CrFrSe2 in R3m, As_Se defect (site 1 of 2), 1 of 14 replaced | HSE06 (remark: doubtful) | calculated widest gap near the Fermi level 0.663 eV | calculated gap between filled and empty levels 0.663 eV
Sb2AsS2 in C2/m, Ni_Sb defect (3-fold site), 1 of 12 replaced | vdW-DF-cx (remark: doubtful: it includes the strain energy of another functional's geometry) | substitution energy 1.71 eV